Calculated properties

When a neutral vacant Mg site ($\mathrm{Va_{Mg}}$) in Cu1 Mg2 Sc2 (I4/mmm) (25-atom host supercell, chemical potentials taken from the elemental phases) is calculated with r²SCAN+rVV10, the defect formation enthalpy ΔH$_f$ is 1.45 eV.
When Sc4Co6InGa (P-3m1) is calculated with PBEsol+SOC, the max. abs. orbital moment on a single atom is 0.027 Bohr magnetons.
We ran r²SCAN on Hf2Zr4PtAu3Ni2Al6 (Cm) and found that its mean density of states in a window of roughly ±0.4 eV centred on E$_F$ is 0.455 states/eV per atom and its excess enthalpy over a mechanical mixture of Amm2 HfZr$_2$Pt$_2$NiAl$_3$ and Amm2 HfZr$_2$Au$_2$NiAl$_3$ is 0.963 meV per atom.
When Ag3 Te4 V1 (P$\bar{4}$3m) is calculated with GGA-PBEsol, the bulk modulus is 22 GPa.
We ran r²SCAN on the (110) face of Rh1 Sc2 Zn1 (Fm$\bar{3}$m) (11.5 Å slab) and found that its workfunction is 3.69 eV.
When neutral Nb on the Al site ($\mathrm{Nb_{Al}}$) (next to 2 Al, 4 Cu, 3 Nb and 3 Ta) in Al2 Cu2 Nb1 Ta1 (Amm2) (36-atom supercell) is calculated with r²SCAN, the average outward relaxation of the first-neighbor shell around the defect is 0.026 angstrom and the max. displacement of host atoms is 0.086 angstrom.
When the (100) surface of NbW8 (I4/mmm) (19.0 Å film) is calculated with HSE, the mean density of states in a window of roughly ±0.2 eV centred on E$_F$ is 0.476 states/eV per atom.
When the (11-20) surface of Co3CuAl2 (P3m1) (5.2 Å film) is calculated with PET-OMat-S (machine-learned potential), the surface energy σ is 1.70 J/m².
When Au1 Mg3 Zn8 (R3m) is calculated with AM05 (remark: doubtful: it includes the strain energy of another functional's geometry), the heat of formation is -0.14 eV atom⁻¹.
When an Al dopant on a Ge site ($\mathrm{Al_{Ge}}$) in Ge1 V7 (Pm$\bar{3}$) (substitution level 1/4) is calculated with GGA-PBEsol, the mean density of states in a window of roughly ±0.4 eV centred on E$_F$ is 1.069 states/eV per atom.
We ran HSE on As1 Li1 Sr1 (Pnma) and found that its theoretical band gap E$_g$ is 1.69 eV.
When a Co dopant on a Pd site ($\mathrm{Co_{Pd}}$) in Heusler TiPd$_2$Sn (Fm$\bar{3}$m) (substitution level 1/16) is calculated with HSE (remark: doubtful: it includes the strain energy of another functional's geometry), the substitution energy is 1.59 eV.